First-principles data

With SevenNet-0 (machine-learned potential), we obtain for HfTiO4 (P-4m2) (at 20 GPa) a mean atomic volume of 9.5 Å³/atom.
With DFT-PBE, we obtain for CoAl₂ (P-3m1) (no spin) a mean atomic volume of 13.7 Å³/atom.
With PET-OMAD-S (machine-learned potential), we obtain for RbSrLaTeO6 (F-43m) (+0.8% biaxial strain in the (111) plane) (remark: doubtful: the cells may differ in a second way, such as a distortion that only some of them made, so their differences needn't come from the stated change) a mean atomic volume of 16.2 Å³/atom.
Calculations on Ba2SnTiO6 (P4/mmm) with SevenNet-l3i5 (machine-learned potential) yield a mean atomic volume of 13.9 Å³/atom.
Calculations on Ba₂Sc₂CAs₂ (P-6m2) with DFT-PBEsol yield a mean atomic volume of 26.5 Å³/atom.
Calculations on Ti6IrAg (Pm-3) with DFT-PBEsol yield a mean atomic volume of 15.7 Å³/atom.
Calculations on Mg₂Zn₂S₃Se (P3m1) (+1.6% biaxial strain in the (10-10) plane) with MACE-MPA-0 (machine-learned potential) yield a mean atomic volume of 23.1 Å³/atom.
With MACE-MPA-0 (machine-learned potential), we obtain for příbramite (CuSbSe₂) (Pnma) (-1.5% biaxial strain in the (001) plane) a mean atomic volume of 24.2 Å³/atom.
With DFT-PBEsol, we obtain for InGa₃As₃Sb (Amm2) a mean atomic volume of 25.6 Å³/atom.
Calculations on W₂MoSi₆ (C2/m) (+1% biaxial strain in the (001) plane) with DFT-PBEsol yield a mean atomic volume of 13.6 Å³/atom.
Calculations on ZrHfGeN (R3m) (-1.5% uniaxial strain along [0001]) with DFT-PBEsol yield a mean atomic volume of 15.3 Å³/atom.
Calculations on Zr2RuNb2N5 (R3m) with DFT-PBEsol yield a mean atomic volume of 10.8 Å³/atom.